Computed values

r²SCAN-L run on TiAg3 (P63/mmc), +1% biaxial strain in the (0001) plane (remark: doubtful) finished: volume = 17.9 A^3/atom
DFT (PBEsol) run on CaNi4S4O4 (C2/m) finished: shear sound speed (polycrystalline) = 2.750 km/s, θD^el = 389.3 K
r2SCAN meta-GGA run on V2NP (P63/mmc) finished: intrinsic resistivity at 300 K = 56.8 μΩ cm
MACE-MPA-0 (machine-learned potential) run on MoGeC2 (P3m1) finished: min. optical phonon freq. at Γ (imag. as negative) = -139.5 cm⁻¹
HSE06 hybrid DFT run on GaInCu2S4 (I-42m, No. 121) finished: effective mass of electrons = 0.17 m0
PBEsol+D3(BJ) run on KCd2InSe4 (I-42m) finished: calculated lowest direct bandgap = 0.531 eV
rSCAN run on Rb2HgGeSe4 (I-42m), -1% biaxial strain in the (100) plane finished: strain energy = 1.291 meV atom⁻¹, half-trace of the in-plane stress tensor (compression negative) = -0.590 GPa
DFT (PBEsol) run on ThNa2P2 (P-3m1, No. 164), +4.5% uniaxial strain along [0001] finished: static relative permittivity = 22.3